Relaxed structures from a DFT study of Ni(CH3N(CH3)CH2C(CH3)O) adsorbed on Al-terminated NiAl(100)

They can include metastable forms and reference structures, such as a clean host or a free molecule. Learned potentials proposed many of the starting structures, and made any amorphous part.

A slab (Al48C5H11NNi37O), relaxed in rev-vdW-DF2 with the first 48 atoms held:
103
Lattice="10.3862 0 0 -3.9947 9.5872 0 0 0 27.5" pbc="T T F"
Al 1.997 0.4 6
Al 5.992 1.198 6
Al -0.399 1.997 6
Al 3.595 2.796 6
Al 7.59 3.595 6
Al 1.198 4.394 6
Al 5.193 5.193 6
Al -1.198 5.992 6
Al 2.796 6.791 6
Al 6.791 7.59 6
Al 0.399 8.389 6
Al 4.394 9.188 6
Ni 0 0 7.44
Ni 3.995 0.799 7.44
Ni 7.989 1.598 7.44
Ni 1.598 2.397 7.44
Ni 5.593 3.196 7.44
Ni -0.799 3.995 7.44
Ni 3.196 4.794 7.44
Ni 7.19 5.593 7.44
Ni 0.799 6.392 7.44
Ni 4.794 7.19 7.44
Ni -1.598 7.989 7.44
Ni 2.397 8.788 7.44
Al 1.997 0.4 8.881
Al 5.992 1.198 8.881
Al -0.399 1.997 8.881
Al 3.595 2.796 8.881
Al 7.59 3.595 8.881
Al 1.198 4.394 8.881
Al 5.193 5.193 8.881
Al -1.198 5.992 8.881
Al 2.796 6.791 8.881
Al 6.791 7.59 8.881
Al 0.399 8.389 8.881
Al 4.394 9.188 8.881
Ni 0 0 10.321
Ni 3.995 0.799 10.321
Ni 7.989 1.598 10.321
Ni 1.598 2.397 10.321
Ni 5.593 3.196 10.321
Ni -0.799 3.995 10.321
Ni 3.196 4.794 10.321
Ni 7.19 5.593 10.321
Ni 0.799 6.392 10.321
Ni 4.794 7.19 10.321
Ni -1.598 7.989 10.321
Ni 2.397 8.788 10.321
Al 3.587 2.779 11.749
Al 5.202 5.204 11.737
Al 6.8 7.568 11.75
Al 2.022 0.403 11.752
Al 6 1.177 11.778
Al -0.426 2.006 11.777
Al 7.617 3.596 11.79
Al 1.159 4.386 11.794
Al -1.197 5.968 11.774
Al 2.784 6.824 11.784
Al 0.419 8.398 11.772
Al 4.378 9.218 11.777
Ni 3.173 4.806 13.133
Ni 1.558 2.375 13.195
Ni 5.599 3.184 13.152
Ni 0.787 6.39 13.2
Ni 4.798 7.245 13.173
Ni -1.596 7.986 13.161
Ni -3.94 9.551 13.178
Ni 4.043 0.798 13.299
Ni 7.935 1.646 13.318
Ni 7.214 5.557 13.27
Ni -0.814 3.988 13.419
Ni 2.399 8.799 13.38
Al 3.57 2.789 14.546
Al 5.189 5.243 14.491
Al 2.018 0.379 14.595
Al -0.384 1.933 14.592
Al -1.188 6.04 14.639
Al 6.816 7.58 14.6
Al 0.36 8.346 14.62
Al 4.456 9.189 14.604
Al 5.973 1.216 14.733
Al 1.244 4.402 14.73
Al 2.803 6.768 14.698
Al 7.496 3.625 14.787
Ni 3.421 4.695 15.855
O 5.905 1.879 16.384
C 6.723 3.028 16.668
H 8.54 1.85 16.997
H 6.407 5.069 17.357
C 7.908 2.578 17.532
N 4.474 4.249 17.515
H 4.1 2.164 17.611
C 5.971 4.075 17.553
H 8.545 3.431 17.821
H 4.616 6.337 17.902
H 2.735 3.21 18.15
C 3.825 3.07 18.159
C 4.173 5.442 18.356
H 3.084 5.575 18.423
H 7.54 2.083 18.452
H 6.186 3.837 18.618
H 4.177 2.983 19.205
H 4.584 5.299 19.374

A slab (Al48C5H11NNi37O), relaxed in rev-vdW-DF2 with the first 48 atoms held:
103
Lattice="10.3862 0 0 -3.9947 9.5872 0 0 0 27.5" pbc="T T F"
Al 1.997 0.4 6
Al 5.992 1.198 6
Al -0.399 1.997 6
Al 3.595 2.796 6
Al 7.59 3.595 6
Al 1.198 4.394 6
Al 5.193 5.193 6
Al -1.198 5.992 6
Al 2.796 6.791 6
Al 6.791 7.59 6
Al 0.399 8.389 6
Al 4.394 9.188 6
Ni 0 0 7.44
Ni 3.995 0.799 7.44
Ni 7.989 1.598 7.44
Ni 1.598 2.397 7.44
Ni 5.593 3.196 7.44
Ni -0.799 3.995 7.44
Ni 3.196 4.794 7.44
Ni 7.19 5.593 7.44
Ni 0.799 6.392 7.44
Ni 4.794 7.19 7.44
Ni -1.598 7.989 7.44
Ni 2.397 8.788 7.44
Al 1.997 0.4 8.881
Al 5.992 1.198 8.881
Al -0.399 1.997 8.881
Al 3.595 2.796 8.881
Al 7.59 3.595 8.881
Al 1.198 4.394 8.881
Al 5.193 5.193 8.881
Al -1.198 5.992 8.881
Al 2.796 6.791 8.881
Al 6.791 7.59 8.881
Al 0.399 8.389 8.881
Al 4.394 9.188 8.881
Ni 0 0 10.321
Ni 3.995 0.799 10.321
Ni 7.989 1.598 10.321
Ni 1.598 2.397 10.321
Ni 5.593 3.196 10.321
Ni -0.799 3.995 10.321
Ni 3.196 4.794 10.321
Ni 7.19 5.593 10.321
Ni 0.799 6.392 10.321
Ni 4.794 7.19 10.321
Ni -1.598 7.989 10.321
Ni 2.397 8.788 10.321
Al 5.175 5.199 11.743
Al -1.169 5.975 11.728
Al 6.774 7.602 11.75
Al 1.972 0.395 11.774
Al 6.003 1.227 11.775
Al -0.405 1.969 11.812
Al 3.597 2.811 11.772
Al 7.61 3.555 11.772
Al 1.197 4.357 11.788
Al 2.816 6.812 11.761
Al 0.388 8.389 11.758
Al 4.382 9.226 11.802
Ni 7.209 5.569 13.06
Ni 3.971 0.798 13.156
Ni 0.861 6.392 13.168
Ni 4.827 7.222 13.241
Ni -1.64 7.974 13.166
Ni 2.326 8.834 13.209
Ni 1.621 2.307 13.28
Ni 5.645 3.278 13.28
Ni -0.822 3.947 13.306
Ni 3.186 4.832 13.276
Ni 6.386 9.512 13.334
Ni 7.965 1.659 13.425
Al -1.122 5.998 14.476
Al 5.91 1.223 14.603
Al 3.617 2.779 14.58
Al 1.213 4.373 14.617
Al 5.146 5.231 14.572
Al 2.772 6.855 14.621
Al 4.334 9.166 14.643
Al 2.03 0.34 14.74
Al -0.364 1.965 14.667
Al 6.769 7.364 14.726
Al 0.379 8.406 14.656
Al 7.574 3.739 14.777
Ni -1.625 7.821 15.854
O 6.118 5.883 16.018
C 6.993 4.804 16.56
H 5.259 3.514 16.932
H -1.265 4.964 17.097
C -2.23 5.369 17.445
C 6.106 3.963 17.475
N -2.03 6.847 17.561
H 0.069 6.623 17.821
H 6.289 7.285 17.782
H 6.687 3.132 17.908
H 5.698 4.574 18.302
C 7.231 7.467 18.31
C -0.787 7.058 18.353
H -2.978 8.547 18.389
H 8.014 4.994 18.482
H -0.618 8.135 18.48
H -0.888 6.581 19.348
H 7.174 7.027 19.324

A slab (Al48C5H11NNi37O), relaxed in rev-vdW-DF2 with the first 48 atoms held:
103
Lattice="10.3862 0 0 -3.9947 9.5872 0 0 0 27.5" pbc="T T F"
Al 1.997 0.4 6
Al 5.992 1.198 6
Al -0.399 1.997 6
Al 3.595 2.796 6
Al 7.59 3.595 6
Al 1.198 4.394 6
Al 5.193 5.193 6
Al -1.198 5.992 6
Al 2.796 6.791 6
Al 6.791 7.59 6
Al 0.399 8.389 6
Al 4.394 9.188 6
Ni 0 0 7.44
Ni 3.995 0.799 7.44
Ni 7.989 1.598 7.44
Ni 1.598 2.397 7.44
Ni 5.593 3.196 7.44
Ni -0.799 3.995 7.44
Ni 3.196 4.794 7.44
Ni 7.19 5.593 7.44
Ni 0.799 6.392 7.44
Ni 4.794 7.19 7.44
Ni -1.598 7.989 7.44
Ni 2.397 8.788 7.44
Al 1.997 0.4 8.881
Al 5.992 1.198 8.881
Al -0.399 1.997 8.881
Al 3.595 2.796 8.881
Al 7.59 3.595 8.881
Al 1.198 4.394 8.881
Al 5.193 5.193 8.881
Al -1.198 5.992 8.881
Al 2.796 6.791 8.881
Al 6.791 7.59 8.881
Al 0.399 8.389 8.881
Al 4.394 9.188 8.881
Ni 0 0 10.321
Ni 3.995 0.799 10.321
Ni 7.989 1.598 10.321
Ni 1.598 2.397 10.321
Ni 5.593 3.196 10.321
Ni -0.799 3.995 10.321
Ni 3.196 4.794 10.321
Ni 7.19 5.593 10.321
Ni 0.799 6.392 10.321
Ni 4.794 7.19 10.321
Ni -1.598 7.989 10.321
Ni 2.397 8.788 10.321
Al -0.399 2.003 11.738
Al 0.388 8.389 11.742
Al 1.996 0.389 11.767
Al 5.991 1.197 11.752
Al 3.591 2.834 11.768
Al 7.601 3.588 11.751
Al 1.213 4.403 11.778
Al 5.193 5.204 11.8
Al -1.191 6.002 11.771
Al 2.792 6.787 11.77
Al 6.779 7.566 11.79
Al 4.388 9.161 11.762
Ni 3.987 0.862 13.157
Ni 7.977 1.52 13.183
Ni 5.61 3.225 13.205
Ni -0.762 4.026 13.225
Ni 0.827 6.399 13.242
Ni 4.72 7.176 13.234
Ni 6.382 9.585 13.158
Ni 1.604 2.418 13.258
Ni 3.172 4.84 13.344
Ni 7.252 5.564 13.279
Ni -1.66 7.926 13.327
Ni 2.404 8.772 13.274
Al -0.423 1.971 14.503
Al 7.621 3.522 14.538
Al 0.356 8.464 14.453
Al 1.99 0.42 14.591
Al 5.978 1.22 14.59
Al 3.628 2.79 14.623
Al 1.185 4.357 14.705
Al 5.239 5.167 14.7
Al -1.154 5.967 14.726
Al 6.784 7.62 14.668
Al 4.414 9.215 14.688
Al 2.698 6.809 14.794
Ni 4.862 7.2 15.864
O -0.61 5.748 16.408
C 0.498 4.843 16.603
H -0.819 3.128 16.897
N 2.179 6.778 16.984
H 0.28 7.718 16.968
H 1.706 8.847 17.036
C 0.004 3.647 17.418
H 4.19 6.181 17.404
C 1.283 7.893 17.383
H 2.428 4.756 17.511
C 1.597 5.479 17.452
H 3.847 8 17.502
H 0.803 2.912 17.609
C 3.459 6.977 17.705
H -0.405 3.99 18.389
H 1.231 5.657 18.489
H 1.189 7.918 18.485
H 3.33 6.884 18.799

A slab (Al48C5H11NNi37O), relaxed in rev-vdW-DF2 with the first 48 atoms held:
103
Lattice="10.3862 0 0 -3.9947 9.5872 0 0 0 27.5" pbc="T T F"
Al 1.997 0.4 6
Al 5.992 1.198 6
Al -0.399 1.997 6
Al 3.595 2.796 6
Al 7.59 3.595 6
Al 1.198 4.394 6
Al 5.193 5.193 6
Al -1.198 5.992 6
Al 2.796 6.791 6
Al 6.791 7.59 6
Al 0.399 8.389 6
Al 4.394 9.188 6
Ni 0 0 7.44
Ni 3.995 0.799 7.44
Ni 7.989 1.598 7.44
Ni 1.598 2.397 7.44
Ni 5.593 3.196 7.44
Ni -0.799 3.995 7.44
Ni 3.196 4.794 7.44
Ni 7.19 5.593 7.44
Ni 0.799 6.392 7.44
Ni 4.794 7.19 7.44
Ni -1.598 7.989 7.44
Ni 2.397 8.788 7.44
Al 1.997 0.4 8.881
Al 5.992 1.198 8.881
Al -0.399 1.997 8.881
Al 3.595 2.796 8.881
Al 7.59 3.595 8.881
Al 1.198 4.394 8.881
Al 5.193 5.193 8.881
Al -1.198 5.992 8.881
Al 2.796 6.791 8.881
Al 6.791 7.59 8.881
Al 0.399 8.389 8.881
Al 4.394 9.188 8.881
Ni 0 0 10.321
Ni 3.995 0.799 10.321
Ni 7.989 1.598 10.321
Ni 1.598 2.397 10.321
Ni 5.593 3.196 10.321
Ni -0.799 3.995 10.321
Ni 3.196 4.794 10.321
Ni 7.19 5.593 10.321
Ni 0.799 6.392 10.321
Ni 4.794 7.19 10.321
Ni -1.598 7.989 10.321
Ni 2.397 8.788 10.321
Al 2.809 6.801 11.743
Al 0.395 8.401 11.735
Al 1.98 0.416 11.78
Al 6.006 1.208 11.765
Al -0.387 1.992 11.785
Al 3.585 2.796 11.785
Al 7.59 3.594 11.791
Al 1.182 4.378 11.761
Al 5.205 5.187 11.783
Al -1.208 5.975 11.75
Al 6.782 7.592 11.785
Al 4.41 9.185 11.774
Ni 4.004 0.785 13.194
Ni 3.174 4.828 13.171
Ni 0.809 6.436 13.159
Ni 4.789 7.145 13.25
Ni -1.584 7.991 13.168
Ni 2.374 8.781 13.187
Ni 0.004 0.028 13.347
Ni 8.032 1.611 13.254
Ni 5.613 3.198 13.254
Ni -0.835 3.949 13.277
Ni 7.189 5.572 13.296
Ni 1.575 2.395 13.352
Al 1.196 4.465 14.547
Al -1.165 6.022 14.527
Al 2.054 0.355 14.633
Al 6.005 1.157 14.595
Al 3.558 2.809 14.637
Al 2.773 6.798 14.617
Al 6.806 7.582 14.618
Al 0.396 8.387 14.614
Al 4.356 9.149 14.573
Al 5.154 5.185 14.706
Al -0.394 1.991 14.766
Al 7.64 3.607 14.82
Ni 5.527 3.102 15.854
O -0.825 2.271 16.46
C 8.449 3.136 16.752
H -0.552 4.8 16.922
H 7.517 1.275 17.232
C -1.377 4.347 17.497
C 7.516 2.294 17.647
H 5.425 0.692 17.748
N 6.079 2.709 17.73
H -2.121 5.135 17.681
H 6.359 4.787 18.087
C 5.298 1.606 18.342
H 4.234 1.876 18.351
H -0.949 4.029 18.468
C 5.889 3.921 18.562
H 7.93 2.235 18.679
H 4.814 4.121 18.655
H 5.638 1.423 19.378
H 6.323 3.767 19.569
